CsTlF3 [Fm-3m] | r²SCAN | volume 21.9 Å³ per atom